## ordered Al0.5In0.5Se2 (C2/m)
r2SCAN+rVV10 results
hole effective mass (harmonic mean over directions): 0.595 m_0

## Hf2MoPt (Fm-3m)
HSE06 hybrid DFT results
formation energy: -0.70 eV/atom

## BeGeP2 (I-42d)
PET-OMAD-S (machine-learned potential) results
modulus of rigidity (Hill average): 57.63 GPa
E_VRH: 141.2 GPa
C11: 140.2 GPa
C12: 57.69 GPa
C13: 58.03 GPa
C33: 144.1 GPa

## OsPSb (Pmn21)
HSE06 hybrid DFT results
calculated lowest direct bandgap: 1.647 eV